gas-phase dissociation SbCl3(PMe3) → SbCl2(PMe3) + Cl; r2SCAN-D4//ωB97X-D3(BJ) (remark: not checked against measurements); BDE(0 K): 3.35 eV
the gas-phase dissociation TeH(NEt2) → Te(NEt2) + H; ωB97M-V//ωB97X-D3(BJ) (remark: not checked against measurements); BDE(0 K): 2.49 eV
gas-phase bond fission of NbI5 yielding NbI4 + I; CCSD(T)//ωB97X-D3(BJ) (remark: not checked against measurements); BDE(0 K): 1.29 eV
the gas-phase dissociation IrCp(CO)(thf) → IrCp(CO) + THF, thf: tetrahydrofuran; ωB97M-V//ωB97X-D3(BJ) (remark: not checked against measurements; a ground state's spin is unsure); BDE(0 K): 1.16 eV
gas-phase dissociation ScH(NEtMe)2 → ScH(NEtMe) + NEtMe; B2GP-PLYP-D3(BJ)//ωB97X-D3(BJ) (remark: not checked against measurements); BDE(0 K): 3.92 eV
gas-phase dissociation Sn(hmds)(OH) → Sn(OH) + hmds, hmds: bis(trimethylsilyl)amido; PBE0-D3(BJ)//ωB97X-D3(BJ) (remark: not checked against measurements); BDE(0 K): 3.42 eV
the gas-phase dissociation Nb(tBu)Cl4 → Nb(tBu)Cl3 + Cl; PBE0-D3(BJ)//ωB97X-D3(BJ) (remark: not checked against measurements); BDE(0 K): 2.88 eV
the gas-phase dissociation Mg(NH2)(NHtBu) → Mg(NHtBu) + NH2; B2GP-PLYP-D3(BJ)//ωB97X-D3(BJ) (remark: not checked against measurements); BDE(0 K): 3.56 eV